Computed values

compound & symmetry & functional & result \\
\hline
HfTi2Os3 & No. 123 & PBEsol & resistivity at 300 K 4.5 μΩ cm \\
3R-AgFeO2 & - & r²SCAN & net moment 0.00 μB per atom \\